Pb solute at the Σ5(210)[001] STGB in bcc Mo (1 solute atom per 0.89 nm²) was studied in r2SCAN (remark: not checked against measurements), where its free-surface segregation energy, ΔE_seg^FS, relative to substitutional solute in bulk Mo, for the lowest-energy site on either fracture surface (negative = segregation favored) equals -4.25 eV.
a vacuum-separated Hf₀.₅Zr₀.₅O₂ (001) slab containing 6 cation planes and constructed from the antipolar orthorhombic structure (space group Pbca) (indexed on a 10.0 × 5.2 × 5.1 Å cell, Hf and Zr in alternate planes, bare, doped with 1 Si for Hf per 53 Å² cell, dopants in the outermost cation layer) was studied in r²SCAN+rVV10 (remark: not checked against measurements; the k-mesh can miss a band edge), where its vacuum level on the side nearer the dopants minus the valence band edge energy equals 7.22 eV, its ionization energy at the surface far from the dopants equals 7.06 eV, its electron affinity χ on the dopant side equals 3.25 eV, its electron affinity of the far surface equals 3.08 eV and its computed band gap (counting any surface states) equals 3.98 eV.
A Zn atom (with a share of the trapped electrons; neighbours O at 1.89, 2.03 and 2.28 Å; nearest metal Zn at 2.47 Å; 3.88 Å from the defect) at interstitial H (charge -1; as a hydroxyl; nearest metals Zn at 2.4 Å, Zn at 2.4 Å, Zn at 2.7 Å, Zn at 2.9 Å and Ga at 3.3 Å) in amorphous gallium-zinc oxide (1:2 Ga:Zn) was studied in r2SCAN (remark: a learned potential made the glass; metals trap two of the electrons, and in HSE06 such forms are almost never as stable as charge +1; includes a lasting rearrangement of the glass), where its sphere-projected s population difference for the same atom (defective minus defect-free) equals 0.09.
S in an interstitial position in cubic Mo₃Si [Pm3̄n] (p(H₂S) = p(H₂) = 1 bar, assuming no compound formation) was studied in r²SCAN+rVV10 on rescaled r²SCAN geometries (remark: not checked against measurements), where its log10 of the sulfur solubility (atoms per host atom) at 100 °C equals -79.6, its log10 of the sulfur solubility (atoms per host atom) at 400 °C equals -45.0 and its log10 of the sulfur solubility (atoms per host atom) at 800 °C equals -28.8.
a bilayer of GaSe-type Ga2SSe (S-Ga-Ga-Se from the bottom) on SnS2 in AbC BaaB stacking (stacking listed bottom to top, anions in uppercase, layers strained to a common in-plane lattice constant) was studied in HSE06 on r²SCAN+rVV10 geometries (remark: not checked against measurements), where its valence band maximum with respect to the top-side vacuum level, at 0.24 of the Γ→K distance equals -6.381 eV, its layer 1 character of the valence-band maximum (bottom layer = 1) equals 7 %, its layer 2 character of the valence-band maximum (bottom layer = 1) equals 93 %, its conduction band minimum at M relative to the top vacuum level equals -4.771 eV, its proportion of the conduction-band-edge state localised in layer 1 from the bottom equals 99 % and its proportion of the conduction-band-edge state localised in layer 2 from the bottom equals 1 %.
Within LDA on r²SCAN+rVV10 geometries, an m-phase (P21/c) HfO₂(001) capacitor with Ru(0001) top and bottom electrodes shorted together (8 cation planes thick, clamped to the polar phase's lattice, twofold axis a along the polar phase's long axis, hcp Ru strained to fit the film, abrupt single-domain model) (remark: not checked against measurements; the electrode is strained by up to 6.4%) is found to have an out-of-plane E-field magnitude inside the film of 0.0 MV/cm.
Substitutional La on the Zr site complexed with substitutional P on the Si site in tetragonal ZrSiO₄ [I4₁/amd] (C1 geometry, q = -2) was studied in HSE06 at r²SCAN's lattice, where its average distance between the defect P atom and 3 neighboring O atoms equals 1.564 angstrom.
A Ga atom (bonded to 5 O; 2.56 Å from the defect) at interstitial H (charge +1; as a hydroxyl; nearest metals Ga at 2.5 Å, Ga at 2.6 Å, Ga at 2.6 Å, Ga at 2.7 Å and Ga at 3.3 Å) in amorphous Ga-Zn oxide (Ga:Zn = 5:1) was studied in r2SCAN (remark: not checked against measurements; a learned potential made the glass; includes a lasting rearrangement of the glass; without the cell's charged background, about 0.2 eV higher per unit of positive charge; with the core hole its sign may differ), where its initial-state Ga 1s core-level shift (CLS) from the mean Ga binding energy in the defect-free film equals 0.22 eV and its initial-state gallium 1s core-electron binding energy minus that of the same atom without the defect equals -0.09 eV.
An O atom (bonded to 3 Cu of the surface; one of 2 alike) of the adsorbed product of the step O2 → O* + O* (O2 dissociates at its O-O bond) on bare Cu(111) (coverage 1.14 per nm²) was studied in r²SCAN ΔSCF on r²SCAN+rVV10 geometries (remark: the product may have lower forms), where its O 1s core-level binding energy relative to EF (calibrated against one experimental peak) equals 528.99 eV.
The etch step (*N)SnF3 + HF(g) → *NH + SnF4(g) (HF breaking the last Sn-N back bond; once the site has reacted with 2 HF; Sn in place of the reacting Si atom; the site also has a dative bond to *NH; the site also has a dative bond to *NH2) on β-Si3N4(0001) with 6.0 NH2 and 6.0 NH per nm² (1.50 nm² cell) was studied in r²SCAN+rVV10, where its zero-point energy correction to the barrier relative to the adsorbed reactant equals -0.03 eV and its ΔE_ZPE of adsorption into the pre-reaction state equals 0.05 eV.
a Si dangling bond back-bonded to three Si atoms near the HfO₂/Si(001) interface (0.7 Å into the Si from interface 2, the lower (001) face of Si against HfO2, total charge 0, reaction: Si• + HF → Si-F + H) was studied in r2SCAN (remark: one path at one site in one model; a carrier stays in the bands, so the reacting atoms have another charge; not checked against measurements), where its ΔE(∞), reactants and products each at infinite separation equals -0.16 eV.
Within LAK on r²SCAN geometries, a Ga atom (bonded to 4 O; 2.93 Å from the defect) at an O vacancy holding two H (charge +2; as one H on metal and a hydroxyl; the missing O was bonded to 2 Ga and 1 Zn; nearest metals Ga at 1.7 Å, Ga at 1.9 Å, Zn at 2.3 Å, Zn at 2.7 Å and Ga at 3.4 Å) in amorphous gallium-zinc oxide (1:1 Ga:Zn) (remark: such values missed their lab check; a learned potential made the glass) is found to have a ⁷¹Ga QCC (C_Q) of 20.3 MHz.
Within HSE06 ΔSCF, a Ga atom (bonded to 4 O at 1.80 to 1.89 Å; 1.2 Å from the defect's centre; 0.8 Å into the amorphous InGaZnO4 from the interface) at an O vacancy with added 2 H (charge +4; 1.9 Å into the amorphous InGaZnO4 from the interface) in a stack of amorphous Al2O3 on amorphous InGaZnO4 (remark: atoms' shifts narrowly missed their lab check; one small model of the interface; includes a wider rearrangement of the stack; atoms move off their sites; the passivant doesn't stay bonded at the defect) is found to have a Ga 2p core-level shift (CLS) referenced to the same atom in the defect-free cell of 2.06 eV.
An ordered monolayer of the alcohol C12H26O (R-OH → RO* + H*, R = dodecyl, H* on a surface anion) on uncoated MgO(100) substrate (3.79 molecules/nm², 1 per cell) was studied in BEEF-vdW on rev-vdW-DF2 geometries (remark: this kind of calculation missed its lab check; such changes were mostly too negative; protons moved, so the layer isn't quite the equation's product), where its coating-induced work function change Δφ from the vacuum level shift under flat-band conditions equals -0.50 eV.
Within rev-vdW-DF2, an interstitial F atom just below the stepped (211) surface of rhodium (F areal density 1.4 nm⁻², energetically preferred site in the top 2.15 Å of the solid) (remark: this method missed its lab check on pure metals; a host atom moved far off its site) is found to have an energy of absorption per F atom from HF gas, releasing ½ H₂ gas (negative for exothermic uptake) of 3.68 eV and an energy relative to adsorbed F of 4.22 eV.
Within DD-PBE0 on HSE06 geometries, Zn on Al's site next to Zn on Al's site in alpha-Al2O3 [R-3c] (charge +1, spin 3/2, about C1 symmetry, nucleus: O with 3 Al at 1.89 to 1.96 Å and 1 Zn at 2.14 Å, 2.48 Å from the atom with the most spin) (remark: the ground state is unsure) is found to have an isotropic part of the ¹⁷O hyperfine tensor of -13.9 MHz, an anisotropic ¹⁷O hyperfine coupling constant b (A∥ = a + 2b) of -25.8 MHz, a ¹⁷O quadrupole coupling constant of -8.48 MHz and a spin density integrated over the atom's Voronoi cell of 0.469 electrons.
Within RPBE//rev-vdW-DF2, the reaction SiH3OC(CH3)(CHC(CH3)(O))* → acac* + SiH3* on Ni/Si-terminated NiSi(010) (axes b < a < c) (acac: acetylacetonate) (remark: not checked against measurements; a lower, chelated state may have been missed; a pose with a barely broken bond is lower) is found to have a reaction energy with each species adsorbed separately of -0.67 eV.
Within DD-r²SCAN, substitutional Ca on the Ga site complexed with substitutional P on the N site in GaN (total magnetic moment 0 μB for q = +1 and 1 μB for q = 0, metastable configuration at q = +1) (remark: it has rearranged away from the named sites; one vibration describes it poorly; from an extrapolated curve; such values missed their lab check) is found to have a dimensionless Huang–Rhys coupling constant S for the defect relaxing in charge state +1 from its charge 0 geometry of 32.
antimony atom replacing selenium in a free-standing 1T-ZrSe₂ monolayer was studied in r²SCAN+rVV10 (remark: such values missed their lab check), where its (2+/+) defect level above the top of the valence band equals 0.08 eV, its (2+/+) defect level below the bottom of the conduction band equals 0.76 eV, its CTL (+2/+1) w.r.t. vacuum equals -5.91 eV, its (+/0) defect level above the top of the valence band equals 0.33 eV, its donor ionization energy (+/0) equals 0.51 eV and its CTL (+1/0) w.r.t. vacuum equals -5.65 eV.
Within r2SCAN, an O atom (bonded to 3 In and 1 Ga; 3.59 Å from the defect) at an O vacancy holding two H (charge +2; as one H on metal and a hydroxyl; the missing O was bonded to 4 In; nearest metals In at 2.1 Å, In at 2.5 Å, In at 2.6 Å, In at 3.1 Å and In at 3.7 Å) in non-crystalline In–Ga–Zn oxide with [In]:[Ga]:[Zn] = 3:1:1 (remark: such values missed their lab check; a learned potential made the glass) is found to have a ¹⁷O quadrupole coupling C_Q (eQV_zz/h) of 2.38 MHz and a quadrupolar asymmetry parameter ηQ of 0.47.
Ru(EtCp)2 adsorbed on bare anatase TiO2(101) (molecular adsorbate, areal density 0.52 nm⁻²) was studied in r²SCAN+rVV10 (remark: the gap nearly closes, so it's sensitive to the cell and method), where its shortest bond from adsorbate H to surface Ti equals 2.40 angstrom and its maximum adsorption-induced Ru–C bond length change equals -0.012 angstrom.
Within r2SCAN, GaSb [F-43m] (under a constant hydrostatic tension of 2 GPa, in shear on (111) along [11-2], other stresses relaxed, stress and strain counted from the hydrostatic state) (remark: on a k-mesh that may miss the band edges) is found to have a computed energy gap Eg at a shearing strain of 17.5% of 0.00 eV, a computed energy gap Eg at a shearing strain of 21% of 0.00 eV, a computed energy gap Eg at a shearing strain of 24.5% of 0.00 eV, a computed energy gap Eg at a shearing strain of 28% of 0.00 eV, a computed energy gap Eg at a shearing strain of 31.5% of 0.00 eV and a computed energy gap Eg at a shearing strain of 35% of 0.00 eV.
Within RPBE ΔSCF on r²SCAN+rVV10 geometries, a surface Co atom (bonded to 9 Co, and to 2 C of the adsorbate; 0.2 Å above the adsorbate-free surface's top heavy atom) beside intact adsorbed Mo(C6H6)2 on clean Co(0001) (adsorbate coverage of 1.19 per nm²) (remark: its lab check passed, but had no case like this; partly dissociated, with a bond stretched by over 18%; its calibration, in a metal, may not carry over; about the mean of a spin-split line) is found to have a Co 2p3/2 core-level binding energy relative to EF (calibrated against one experimental peak) of 778.13 eV.
Within LDA on PBEsol geometries, chlorine atoms randomly occupying aluminum lattice sites in tetragonal CuAl₂ [I4/mcm] (4% of Al sites, equivalent to 2.9 per 100 total lattice sites) (remark: many defects may have changed form on relaxing) is found to have a density of states at the Fermi level of 0.32 states/(eV atom).
α-Ga2O3 (R-3c) with Cl on 2.08% of the O sites (1.3×10²¹ cm⁻³) (periodic array of neutral dopants, at the undoped r2SCAN lattice, no spin-orbit coupling) was studied in HSE06 on r²SCAN geometries (remark: not checked against measurements), where its valence-band shift ΔEv relative to the undoped crystal, aligned at the host cores equals -0.020 eV, its band-unfolding weight of the VBM state equals 96 %, its Cl contribution to the valence band maximum equals 2.5 %, its dopant-induced CB edge shift (host-core reference) equals -0.113 eV, its retained spectral weight at the conduction band minimum (CBM) equals 98 % and its atom-projected weight of Cl at the conduction band edge EC equals 0.9 %.
Within r2SCAN, substitutional Ca on the Hf site complexed with substitutional S on the O site in monoclinic HfO₂ [P2₁/c] (charge -2, on the O site with 3 Hf at 2.04 to 2.14 Å, atom: Hf with 6 O at 2.06 to 2.22 Å and 1 S at 2.40 Å, 2.4 Å from the defect) is found to have a ground-state Bader charge of Hf of 2.54 e and a change in Hf Bader charge relative to the perfect crystal of -0.11 e.
Within rev-vdW-DF2, an ordered monolayer of the phosphonic acid C6H6F9O3P (R-PO(OH)2 → RPO3H* + H*, R = 1H,1H,2H,2H-perfluorohexyl, H* on a surface anion) on bare rutile SnO₂(110) (2.33 molecules/nm², 1 per cell) (remark: not checked against measurements; sensitive to the slab's thickness; protons moved, so the layer isn't quite the equation's product) is found to have a SAM formation energy per molecule vs the unfunctionalized surface and gas-phase precursor (negative if exothermic) of -4.16 eV and an area-normalised energy of reaction between the uncoated substrate and the vapour (negative when exothermic) of -9.7 eV/nm².
N in an interstitial position in B-Ta₂O₅ [C2/c] was studied in r2SCAN (remark: this charge state isn't settled), where its N–O nearest-neighbour bond length for charge +5 equals 1.25 angstrom.
The reaction P-O + HCl → P-Cl + H-O of one molecule with one P-O bond in BPSG oxide with atomic ratios B/Si = 3/14 and P/Si = 2/14 (simulation cell Si₂₈B₆P₄O₇₅) (lowest value found among bonds of this type) was studied in rev-vdW-DF2 on r²SCAN+rVV10 geometries (remark: the same calculation in r2SCAN+rVV10 missed its lab check on reaction energies; the glass is a bond-switching model), where its energy of the product minus that of the free molecule plus the empty glass equals -0.10 eV.
Within r2SCAN, Y diffusion by exchange with a vacancy in orthorhombic TiSi [Pnma] (on the Ti site, paired with a V_Ti, axes b < c < a, rich limits from the pure elements or spontaneous vacancy formation, competing phases ignored) (remark: this method missed its lab check; diffusion in real samples may be far faster) is found to have a diffusion activation energy at the equilibrium vacancy concentration under Ti-rich conditions of 6.65 eV and a diffusion activation energy at the equilibrium vacancy concentration under Si-rich conditions of 5.04 eV.
Within LDA on r²SCAN+rVV10 geometries, an isolated slab with 6 metal-atom layers built from bulk ferroelectric Pca21 Hf₀.₅Zr₀.₅O₂ in the (001) orientation (polarization along c, alternating Hf and Zr planes, 1×2 surface cell, 2 × (OH⁻ on +P, H⁺ on −P), 1 Zn on Hf sites and 1 O vacancy per 53 Å² cell, dopants in the surface cation layer on the +P side) (remark: the same calculation in r2SCAN+rVV10 missed its lab check; the doped film is only metastable; the doped film is only metastable with the dopants in the middle; includes a rearrangement of a face with the dopants in the middle) is found to have a segregation energy relative to the film midplane, with E_seg < 0 meaning segregation is favourable of -0.887 eV per Zn.
a wurtzite ZnO(0001) film sandwiched between two Ni(111) electrodes under short-circuit boundary conditions (8-cation-layer film, fcc Ni electrodes strained to the film's lattice, monodomain, sharp interfaces) was studied in r²SCAN+rVV10 (remark: this method missed its lab check; a band edge is near the Fermi level in r2SCAN+rVV10, so carriers may spill into the film; includes any change in the interface's bonding), where its Φn(P away from electrode) − Φn(P toward electrode) equals -0.85 eV and its effective screening length λ_eff equals -0.042 angstrom.